First-principles data

Within r²SCAN, ZnGaAl6 in P4/mmm is found to have a color coordinate L* of 95, a CIE a* of -1, a CIELAB b* of -1 and a CIELAB chroma of 1.
Ba2RhPdIn6 in No. 71 was studied in r²SCAN, where its color coordinate L* equals 83, its CIE a* equals -1, its CIELAB b* equals 4 and its CIELAB chroma equals 4.
Within r²SCAN, Rh4Zn5Ge in No. 12 is found to have a color coordinate L* of 78, a CIE a* of -1, a CIELAB b* of 4 and a CIELAB chroma of 4.
LaNiCuSi2 in I-4m2 was studied in r²SCAN, where its color coordinate L* equals 70, its CIE a* equals 2, its CIELAB b* equals -4 and its CIELAB chroma equals 4.
TaFeCoSn in F-43m was studied in r²SCAN, where its color coordinate L* equals 79, its CIE a* equals 5, its CIELAB b* equals -3 and its CIELAB chroma equals 5.
Within r²SCAN, La2CuAg2 in Amm2 is found to have a color coordinate L* of 80, a CIE a* of 1, a CIELAB b* of 15 and a CIELAB chroma of 16.
Within r²SCAN, PtAu4Zn5 in No. 123 is found to have a color coordinate L* of 86, a CIE a* of 6, a CIELAB b* of 10 and a CIELAB chroma of 11.
La3Pt2Ag2Ge4 in No. 71 was studied in r²SCAN, where its color coordinate L* equals 71, its CIE a* equals 3, its CIELAB b* equals -1 and its CIELAB chroma equals 3.
Sn5Te6 in No. 12 was studied in r²SCAN+rVV10, where its color coordinate L* equals 82, its CIE a* equals 6, its CIELAB b* equals 1 and its CIELAB chroma equals 6.
Within r²SCAN, CaIrInSn in No. 12 is found to have a color coordinate L* of 74, a CIE a* of 1, a CIELAB b* of 3 and a CIELAB chroma of 3.
Within r²SCAN, Ti6CoTe2 in No. 189 is found to have a color coordinate L* of 76, a CIE a* of 5, a CIELAB b* of -2 and a CIELAB chroma of 5.
Within r²SCAN, NdVGe3 in No. 194 is found to have a color coordinate L* of 80, a CIE a* of 0.00, a CIELAB b* of 1 and a CIELAB chroma of 1.
Within r²SCAN, Nb2Rh4Zn3 in No. 12 is found to have a color coordinate L* of 79, a CIE a* of 1, a CIELAB b* of 0.00 and a CIELAB chroma of 1.
Within r²SCAN, La2IrCu2 in C2/m is found to have a color coordinate L* of 76, a CIE a* of 1, a CIELAB b* of 1 and a CIELAB chroma of 2.
HfCu4Be in No. 160 was studied in r²SCAN, where its color coordinate L* equals 85, its CIE a* equals -1, its CIELAB b* equals 5 and its CIELAB chroma equals 5.
Y5Sn3 in No. 193 was studied in r²SCAN, where its color coordinate L* equals 75, its CIE a* equals 0.00, its CIELAB b* equals 3 and its CIELAB chroma equals 3.